Calculated properties

ZnCa2PAs (Cmc21) by r²SCAN → average volume per atom 22.9 Å³/atom
Sr2SbSnAs (P21/m) by r²SCAN → electron effective mass 0.20 m₀
Bi2EuK3S6 (C2/m) by HSE → ΔE_f -1.13 eV atom⁻¹
Nb2CaO6 (C2/m), lattice parameters set to SrNb2O6 values by DFT-LDA → theoretical E_gap 3.63 eV